Computed values

With RS-DDH, we obtain for rhombohedral CaCs₂S₂O₈ in R3̄m a computed smallest direct gap of 9.331 eV.

With PBEsol, we obtain for orthorhombic ordered K₀.₂₅Rb₀.₇₅F₂ in Immm a formation energy of -1.7 eV per atom.

With HSE06, we obtain for monoclinic ordered HgS₀.₇₅Se₀.₂₅ in Cm a computed band gap of 0.2 eV.

Calculations on hexagonal Sc₂MgN in P6₃/mmc with PET-OMat-S (machine-learned potential) (remark: without LO-TO splitting) yield a highest zone-center phonon of 464 cm⁻¹.

Calculations on Ga7P4Sb3 in R3m with PBEsol yield a formation energy of -0.2 eV per atom.

Calculations on tetragonal YLaO₂Se in I4mm with r²SCAN+D3(BJ) yield a computed band gap of 2.9 eV.

With HISS, we obtain for beta-tungsten monoboride in Cmcm (+1.2% strain applied along the [010] axis) (remark: without LO-TO splitting) a highest zone-center phonon of 697 cm⁻¹.

With PBEsol, we obtain for Mg2Si2P3As in C2 a bulk modulus of 72 GPa.

Calculations on chalcopyrite AgAlS2 in I-42d with HSE06+BSE yield a refractive index at 589 nm with excitons of 2.513. When it is measured, the refractive index is 2.3 (chalcopyrite).

Calculations on tetragonal Al₄Ga₃InEu₂Ba₂ in I4mm with HSE06 yield a density of states within about 0.4 eV of the Fermi level of 0.239 states/eV per atom, a spin polarisation near the Fermi level of 20.38 % and a largest spin moment on one atom of 7.000 μB.

With r2SCAN, we obtain for monoclinic Bi₄Te₄SeS in P2/m a hole mass (harmonic mean over directions) of 0.192 m_e.

With r2SCAN, we obtain for tetragonal CdK₂SiSe₄ in I4̄ a lowest optical phonon at the zone centre (negative if imaginary) of 40.37 cm⁻¹, a mean electronic relative permittivity of 4.600, a long-wavelength refractive index (mean over directions) of 2.145 and a birefringence (extraordinary less ordinary index) of -0.104.